{"compound": "BiNi2FeO6", "space_group": "R3", "method": "r2SCAN+U", "effective density of valence states at 300 K [per cm³]": 1.7e+20, "distance to the next valence band of its spin [eV]": 0.00, "distance to the valence top of the other spin [eV]": 0.09}
{"compound": "MnFe3(PO4)4", "space_group": "Pmn21", "method": "r2SCAN+U", "effective density of valence states at 300 K [per cm³]": 1.5e+20, "distance to the next valence band of its spin [eV]": 0.00, "distance to the valence top of the other spin [eV]": 0.16}
{"compound": "Sr16Mn8O29", "space_group": "P1", "method": "r2SCAN+U", "effective density of valence states at 300 K [per cm³]": 9.9e+20, "distance to the next valence band of its spin [eV]": 0.12, "distance to the valence top of the other spin [eV]": 0.01}
{"compound": "Cs2NpI2Br4", "space_group": "I4/mmm", "method": "r2SCAN+rVV10", "effective density of valence states at 300 K [per cm³]": 2.2e+20, "distance to the next valence band of its spin [eV]": 0.02, "distance to the valence top of the other spin [eV]": 0.22}
{"compound": "Sr3AtO7", "space_group": "Cm", "method": "r²SCAN", "effective density of valence states at 300 K [per cm³]": 1.3e+20, "distance to the next valence band of its spin [eV]": 0.17, "distance to the valence top of the other spin [eV]": 0.10}
{"compound": "TlVHCl6", "space_group": "P1", "method": "r2SCAN+U+rVV10", "effective density of valence states at 300 K [per cm³]": 1e+20, "distance to the next valence band of its spin [eV]": 0.65, "distance to the valence top of the other spin [eV]": 0.56}
{"compound": "MgTi11O20", "space_group": "Pm", "method": "r2SCAN+U", "effective density of valence states at 300 K [per cm³]": 4.9e+20, "distance to the next valence band of its spin [eV]": 0.02, "distance to the valence top of the other spin [eV]": 0.18}
{"compound": "Ba2CaCuNi2F14", "space_group": "Cc", "method": "r2SCAN+U", "effective density of valence states at 300 K [per cm³]": 6.9e+20, "distance to the next valence band of its spin [eV]": 0.00, "distance to the valence top of the other spin [eV]": 0.35}